First-principles data

PBEsol gives HfTi3CN2 [Imm2, no. 44] an electron-phonon resistivity at 300 K of 44.8 μΩ·cm.
rVV10 predicts that Hf3Pt2SSe9 [P3m1] (+0.5% uniaxial strain along [1-100]) has an elastic strain energy of 0.205 meV atom⁻¹ and a stress along the uniaxial loading direction (positive for tension) of 0.544 GPa.
PBEsol predicts that Ba3SeO6 [R-3, no. 148] has a volume of 15.5 A^3/atom.
HSE06 gives In5Sb3Te3 [Pmm2] a calculated band gap Eg of 0.41 eV.